Formula; Space group; System; Functional; Remark; Result
wurtzite GaN; P6_3mc; aluminum–nitrogen defect pair (Al(Ga)–N(i)), charge 0, C1 symmetry, local vibrational mode: the 2nd highest of 6, shared by the defect's Al and N; r2SCAN; -; "share of the mode's kinetic energy (on the defect's N) 0.64; share of the mode's kinetic energy (on the defect's Al) 0.17; share of the mode's kinetic energy (on an N 1.37 Å from the defect's N) 0.10; share of the mode's kinetic energy (on a Ga 1.86 Å from the defect's N) 0.02; angle of the motion from the c axis (for the defect's N) 18 degrees"
perovskite PbTiO3; -; (111) film at 0% biaxial strain, space group Cm; DD-PBE0 on r²SCAN+rVV10 geometries; not checked against measurements; calculated band gap 2.74 eV